Computed values

## a-InGaZnO$_{4}$ obtained at a quenching rate of 270 K ps⁻¹, O atom (bonded to 1 In, 1 Ga and 2 Zn; 2.36 Å from the defect) at interstitial H (charge +1; as a hydroxyl; nearest metals Ga at 2.4 Å, Zn at 2.5 Å, Zn at 2.6 Å, In at 2.9 Å and Zn at 2.9 Å)
r2SCAN meta-GGA results
remark: such values missed their lab check; a learned potential made the glass; includes a lasting rearrangement of the glass
oxygen-17 quadrupolar coupling C_Q: 3.55 MHz
electric-field-gradient (EFG) asymmetry η: 0.47